1. CuW2O6 in P21/c: r2SCAN meta-GGA net magnetic moment μ 0.00 μ_B/atom
2. Ge3N4 in P-3m1: r2SCAN meta-GGA density ρ 5.79 g cm⁻³, ΔE vs. competing phases 84 meV per atom, crystal binding energy relative to isolated atoms 4.48 eV per atom; vs lab value: Ge3N4 (rhombohedral, R-3): density 5.25 g/cm³ (pycnometry)
3. BaCu2S2 in I41/amd, light: 405, lifetime: 1, gap: HSE06, bands: semilocal: HSE06, with r2SCAN's spin-orbit correction calculated absorber band gap in the cell 2.70 eV; vs lab value: BaCu2S2 (α, Pnma): band gap 2.3 eV
4. ZrTaN3 (10-14) surface in R3c: r2SCAN meta-GGA surface energy σ 1.77 J m-2
5. Y2Ni2O5 in P2/m: r2SCAN+U density ρ 5.92 g cm⁻³, ΔE vs. competing phases 135 meV per atom
6. Cu5CoSc6O13 in Amm2: r2SCAN+U maximum magnetic moment on an individual atom 2.73 μB, magnetisation μ_0M 0.00 T, energy of the lowest non-ferromagnetic order relative to the ferromagnetic state -251 meV per magnetic atom
7. Be4P2S in P42/nmc: r2SCAN+rVV10 G 76 GPa, Young's modulus 181 GPa
8. Zn2W3O8 in R3m, spin polarisation off: r2SCAN meta-GGA formation energy -1.87 eV per atom